rock salt lithium chloride [Fm-3m], (001) facet, 12.7 Å film by PBEsol => CBM depth below vacuum 1.14 eV
ordered In₀.₅Ga₀.₅P [Pmn2₁], (100) facet, 8.1 Å film by PBE => CBM depth below vacuum 3.74 eV
ZnSnO3 [C2/m], (001) surface, 7.7 Å film by PBE => CBM depth below vacuum 6.02 eV
BN (boron nitride), ultrathin sheet by PBEsol => CBM depth below vacuum 1.25 eV
SSeSn [C2/m], ultrathin sheet, 2 layers by LDA => CBM depth below vacuum 5.57 eV
wurtzite GaSb [P63mc], (10-10) surface, 3.7 Å film by PBE+D3(BJ) => CBM depth below vacuum 3.68 eV; vs experiment: GaSb (zinc blende, F-43m): electron affinity 4.06 eV
Al₆AsP₃Sb₂ [C2], (100) facet, 6.1 Å film by HSE06@PBE => CBM depth below vacuum 4.73 eV
As₂OSr₄ [I4/mmm], (100) facet, 9.6 Å film by PBEsol => CBM depth below vacuum 2.09 eV
α-lead monoxide [P4/nmm], ultrathin sheet, 2 layers by PBE0@PBE => CBM depth below vacuum 1.81 eV
ordered Sn₀.₅Si₀.₅O₂ [Cmmm], (010) facet, 12.9 Å film by PW91 => CBM depth below vacuum 5.78 eV
AlB₂GaN₄ [P3m1], (11-20) facet, 7.2 Å film by LDA => CBM depth below vacuum 3.18 eV
InBP2 [P3m1], (11-20) surface, 3.6 Å film by PBEsol => CBM depth below vacuum 4.46 eV
I-copper tungsten sulfide [I-42m], ultrathin sheet, 4 layers by LDA => CBM depth below vacuum 4.44 eV
ferroelectric LN, (11-20) facet, 7.7 Å film by LDA => CBM depth below vacuum 4.76 eV; vs experiment: LiNbO3 (R3c): electron affinity 1.5 eV
MoSeTe, ultrathin sheet by PBEsol (remark: doubtful) => CBM depth below vacuum 3.83 eV
Ga2PAs [Pmn21], (100) surface, 7.9 Å film by revPBE+D3(BJ) => CBM depth below vacuum 3.66 eV
InSb (indium(III) antimonide), slab model of the (110) surface, about 9 Å thick, with P for the outermost Sb by PBEsol => CBM depth below vacuum 4.35 eV
tetragonal barium plumbate, (100) facet, 6.0 Å film by PBEsol => CBM depth below vacuum 4.65 eV
ordered Cd₀.₄Zn₀.₆S [R3m], (11-20) facet, 7.8 Å film by PBEsol => CBM depth below vacuum 3.98 eV
BiSbSeTe₂ [P2/m], ultrathin sheet, 1 layer by rev-vdW-DF2 => CBM depth below vacuum 4.64 eV
zinc blende Sn₀.₅Ge₀.₅, (110) facet, 6.5 Å film, hydrogen-capped by r²SCAN => CBM depth below vacuum 3.52 eV
HgPb₃SeTe₃ [Amm2], (010) facet, 6.1 Å film by PBE => CBM depth below vacuum 3.79 eV
β-magnesium dichloride [P-3m1], ultrathin sheet, 1 layer by HSE06@PBE => CBM depth below vacuum 1.75 eV
GaAs (gallium(III) arsenide), (110) facet, 16.1 Å film by vdW-DF-C09 => CBM depth below vacuum 4.05 eV; vs experiment: electron affinity 4.05 eV (single crystal, (110) face, cleaved surface)